{"formula": "ordered Ge0.75Si0.25", "sg": "P-6m2, #187", "xc": "PBEsol", "lowest zone-center optical phonon frequency (negative if imaginary) [cm-1]": 48.75}
{"formula": "2H-SiC", "sg": "P63mc", "case": "at 12 GPa, started as wurtzite", "xc": "PBEsol", "lowest zone-center optical phonon frequency (negative if imaginary) [cm-1]": 250.9, "mean high-frequency relative permittivity": 7.008, "measured": "SiC (2H, P63mc) at ambient pressure: electronic permittivity 6.84 (along c)"}
{"formula": "ordered Ge0.25Si0.75", "sg": "C2/m, #12", "xc": "PBEsol", "lowest zone-center optical phonon frequency (negative if imaginary) [cm-1]": 87.75}
{"formula": "ScInGa2O6", "sg": "R3, #146", "case": "+2.4% biaxial strain in the (0001) plane", "xc": "PBE", "lowest zone-center optical phonon frequency (negative if imaginary) [cm-1]": 128.0, "mean high-frequency relative permittivity": 4.880, "static refractive index n(0) averaged over directions": 2.209, "ne − no": -0.102}
{"formula": "TiSSe", "case": "freestanding sheet", "xc": "GFN1-xTB (tight binding)", "lowest zone-center optical phonon frequency (negative if imaginary) [cm-1]": 158.3}
{"formula": "Mg2InGaO5", "sg": "P63/mmc", "xc": "SevenNet-l3i5 (machine-learned potential)", "lowest zone-center optical phonon frequency (negative if imaginary) [cm-1]": 45.05}
{"formula": "In2SeS", "sg": "P63mc", "xc": "PBE+D3(BJ)", "lowest zone-center optical phonon frequency (negative if imaginary) [cm-1]": 19.77}
{"formula": "MgFeTe2", "sg": "P-4m2, #115", "xc": "MACE-MPA-0 (machine-learned potential)", "remark": "not the ground state", "lowest zone-center optical phonon frequency (negative if imaginary) [cm-1]": 55.28}
{"formula": "CoNiSi", "sg": "F-43m, #216", "xc": "PBE", "lowest zone-center optical phonon frequency (negative if imaginary) [cm-1]": 227.0}
{"formula": "RbZn4As3", "sg": "P4/mmm, #123", "case": "+0.75% biaxial strain in the (001) plane", "xc": "PBE", "lowest zone-center optical phonon frequency (negative if imaginary) [cm-1]": 28.37}
{"formula": "BaZrO3", "sg": "I4/mcm, #140", "case": "-1.5% uniaxial strain along [001], other dimensions held", "xc": "rigid-ion Morse (force field)", "remark": "doubtful: the result may have an error that comes from the set-up or the analysis", "lowest zone-center optical phonon frequency (negative if imaginary) [cm-1]": 138.2}
{"formula": "TaMnNiAl", "sg": "F-43m, #216", "xc": "PBE", "lowest zone-center optical phonon frequency (negative if imaginary) [cm-1]": 194.2}